DFT results

NaAgV2O4F4 (#13) | r2SCAN | theoretical least direct gap: 2.00 eV
Ta2Nb5 (#139) | r2SCAN | formation energy: 0.00 eV per atom